Calculated properties

We ran rev-vdW-DF2 on *Mo(NH$_{2}$)Br + *H → *Mo(NH$_{2}$) + *HBr over Mo/N-terminated β-phase Mo$_{2}$N(001) (remark: this method missed its lab check; the program warned about an electronic state; the saddle is only one stage's, and another may be higher; DFT didn't follow the whole path) and found that its E$_{act}$ vs. separately adsorbed reactants is 2.66 eV. We ran r2SCAN meta-GGA on the Σ83 (735)[11-2] symmetric tilt grain boundary in diamond-cubic Ge (remark: not checked against measurements; may depend on the cell's size) and found that its specific grain boundary energy is 0.789 J m-2 and its BFV (boundary free volume per unit area) is 0.10 angstrom. When an interstitial metal atom, Sb, in a-SiN:H with hydrogen concentration of 20 at.% (net charge 0, mean of per-cell minimum-energy sites) is calculated with HSE06 on r2SCAN geometries (remark: not checked against measurements; the glass is a bond-switching model), the solution energy relative to an isolated Sb atom is -0.49 eV. When a Zn atom (bonded to 4 O; to 5 O without the defect; 2.44 Å from the defect) at an O vacancy holding one H (charge +1; as H on metal; the missing O was bonded to 2 Ga and 1 Zn; nearest metals Ga at 1.9 Å, Zn at 2.4 Å, Ga at 2.9 Å, Ga at 3.0 Å and In at 3.5 Å) in InGaZnO$_{4}$ in the amorphous phase is calculated with r2SCAN meta-GGA (remark: not checked against measurements; a learned potential made the glass; without the cell's charged background, about 0.2 eV higher per unit of positive charge; with the core hole its sign may differ), the initial-state Zn 1s core-level binding energy shift relative to the Zn average in the defect-free film is 0.53 eV and the initial-state chemical shift of the Zn 1s XPS binding energy from the same atom's defect-free value is 0.56 eV. We ran transition-state theory on rev-vdW-DF2//r2SCAN+rVV10 on the reaction C4H10O3P* + H2O → BuPO3H2 + OH* at a full inhibitor layer of butylphosphonic acid (bound by BuPO3H2 + OH* → PC4H10O3* + H2O; 3.3 per nm²) on amorphous HfO$_{2}$ surface with an OH density of 6.7 nm⁻² (1.19 nm² supercell, gas pressure 10 Pa) (remark: r2SCAN+rVV10 missed its lab check on layers' densities and losses; one patch of a glass that a learned potential made) and found that its activation energy from the local Arrhenius slope for gaseous product desorption at 250 °C is 1.92 eV and its log10 of the desorption rate constant of the gaseous product in s⁻¹ at 250 °C is 2.9. We ran ωB97X-D3(BJ) on gaseous MoClI (name: chloroiodomolybdenum) and found that its molybdenum–chlorine distance is 2.263 angstrom, its molybdenum–iodine distance is 2.579 angstrom and its Cl-Mo-I bond angle is 129 °. We ran HISS on O interstitial in amorphous In-Zn-O (In:Zn = 1:1) (at a site where it rests at charge 0 as a peroxide ion, with O bonded to Zn at 2.01 Å, Zn at 2.09 Å, In at 2.22 Å, and O bonded to In at 2.15 Å, In at 2.46 Å) (remark: a learned potential made the glass; not checked against measurements, and a related check on crystals missed; one site in one model) and found that its E$_{c}$ − ε(0/2-) is 1.21 eV and its ε(0/2-) − E$_{v}$ is 1.67 eV. We ran dielectric-dependent range-separated hybrid r2SCAN on nickel adatom on free-standing single-layer 1T-HfSe$_{2}$ (remark: a charge is only barely stable) and found that its q at E$_{F}$ = E$_{VBM}$ + E$_{g}$/2 is 0.00 e, its q$_{max}$ (stable charge states) is 2 e and its lower end of the range of stable charges is -1 e. When interstitial K in amorphous Nb$_{2}$O$_{5}$ (charge state q = +1, electron chemical potential at midgap, average over the cells' most stable sites) is calculated with r2SCAN meta-GGA (remark: not checked against measurements; a learned potential made the glass), the heat of solution relative to bulk K is -3.80 eV and the solution energy relative to an isolated K atom is -4.65 eV. When a full inhibitor layer of iodoethane (bound by EtI → C2H4* + I* + ½ H2) on bare Ru(0001) slab (A = 1.57 nm², θ = 2.5 molecules nm⁻²) is calculated with r2SCAN+rVV10 (remark: this method missed its lab check on layers' densities and losses; the first product reacted further), the average ΔE of reaction per molecule is -3.12 eV and the reaction energy for re-adsorption of the most weakly bound molecule is -3.11 eV. When the band of the Si-H stretch of SiH bonded to three Si (one mode per cell) at the reacting site after the step SiH2Cl2(g) → SiHCl2* + H* (at two bonded surface atoms (bare Ge and bare Ge)) on otherwise H-covered Si(110) (1.3 nm² cell) is calculated with rev-vdW-DF2 (remark: the product may have lower forms), the band position (harmonic approximation) is 2091 1/cm. We ran r2SCAN-D4/SMD//B3LYP-D4 with no outer waters on the complexation reaction [WOF(OH)$_{2}$(H$_{2}$O)$_{2}$] + HF ⇌ [WOF$_{2}$(OH)(H$_{2}$O)$_{2}$] + H$_{2}$O in aqueous medium (remark: not checked against measurements, and ωB97M-V/SMD's mean absolute error on binding constants is 8.1 log units) and found that its log_10 K (25 °C) is 5.7.